Simulation summary

GGA-PBEsol run on Co in P63/mmc, (20-23) surface, unreconstructed, terrace ending in a close pair of planes, vicinal to (10-11), second lowest-energy edge termination in PBEsol, whose least coordinated atom is Co with 7 neighbours (remark: not checked against measurements) finished: work function φ = 4.77 eV; vs measured: Co (phase not stated): work function = 5 eV (typical literature value)
r2SCAN meta-GGA run on orthorhombic titanium silicide (TiSi) in Pnma, (0 0 1) facet, FeB-type structure, axes b < c < a, 20.0 Å slab, relaxed in the 1×1 cell, cut between atomic planes 1.28 Å apart, with Ti outermost on both sides finished: work function φ = 3.95 eV
r2SCAN meta-GGA run on tetragonal molybdenum silicide (MoSi2) in I4/mmm, brittle cleavage along a (001) sheet of Hf solutes occupying Mo lattice sites, C11b structure, 2.44 Hf per nm² or 1 per 4 primitive cells of the plane, charge-neutral cell, cleaved between atomic planes 1.33 Å apart, Si-terminated on both sides, Hf at the relaxed surface after cleavage finished: work function φ (of the face with Hf) = 4.33 eV
r2SCAN meta-GGA run on tetragonal Nb-Al compound NbAl3(1 0 1) in I4/mmm, D022 structure, 17.5 Å slab, with a stepped cut in a cell of 5.07 × 7.42 Å at 73° (remark: r2SCAN probably overstates the clean faces' magnetism) finished: work function φ = 4.42 eV
RPBE on rescaled PBEsol geometries run on cubic Pt(2 2 1) in Fm-3m, non-reconstructed, misoriented from the (111) plane (remark: not checked against measurements) finished: work function φ = 5.29 eV; vs measured: Pt (Fm-3m): work function = 5.3 eV (electrode metal)
r2SCAN meta-GGA run on Ir in Fm-3m, cleavage through a sheet of Au on Ir sites in the (111) plane, 3.91 Au per nm² or 1 per 4 primitive cells of the plane, neutral cell, cut between atomic planes 2.22 Å apart, with Au on the relaxed surface after cleaving finished: work function φ (of the face with Au) = 5.52 eV
r²SCAN+rVV10 on rescaled PBEsol geometries run on tungsten silicide (WSi2), (5 4 -3) face, C11b structure, unreconstructed, vicinal to (110) (remark: not checked against measurements) finished: work function φ = 4.33 eV
r²SCAN+rVV10 on rescaled PBEsol geometries run on cubic titanium nitride (TiN) in Fm-3m, (2 2 1) facet, stepped surface vicinal to Ti-ended (111), unreconstructed, PBEsol ground-state edge termination at mid-range μ, 3-fold coordinated Ti as least-coordinated atom, 0.67 more N atoms per period than bulk and terraces (remark: not checked against measurements; run without spin, though a magnetic state lies lower) finished: work function φ = 4.26 eV; vs measured: TiN (Fm-3m): work function = 3.74 eV (approximate value)
GGA-PBEsol run on Al(111) with one in four surface atoms substituted by Pt (remark: the added element's arrangement is assumed) finished: work function φ = 4.12 eV
r2SCAN meta-GGA run on tetragonal platinum silicide (Pt2Si) in I4/mmm, (0 0 1) facet, stepped cleavage, 17.9 Å slab model with lateral cell dimensions of 5.58 × 5.58 Å finished: work function φ = 4.99 eV; vs measured: Pt2Si (I4/mmm): work function = 5.6 eV (approximate mid-value of reported values)
r²SCAN+rVV10 on rescaled PBEsol geometries run on cubic Ni(1 1 1) in Fm-3m, unreconstructed surface (remark: not checked against measurements) finished: work function φ = 4.97 eV; vs measured: work function = 5.35 eV (fcc, single crystal, (111) face, photoemission)
r2SCAN meta-GGA run on Pd2Al3 in P-3m1, (10-10) surface, D513 structure, 18.2 Å slab, cut between atomic planes 1.22 Å apart, with Al outermost on one side and Pd and Al on the other, reconstructed in a cell of 5.16 × 8.43 Å finished: work function φ (on the side cut with Al outermost) = 4.50 eV, work function φ (on the side cut with Pd and Al outermost) = 4.32 eV